{"compound": "Zn16Se15Br(0 0 1)", "space_group": "Cm, No. 8", "method": "r²SCAN", "specific surface energy [J m⁻²]": 0.26}
{"compound": "Y4HfN5", "space_group": "I4/m, No. 87", "system": "point defect V(N)×", "method": "r²SCAN", "M_tot(with vacancy) − M_tot(pristine) [μ_B]": 0.00}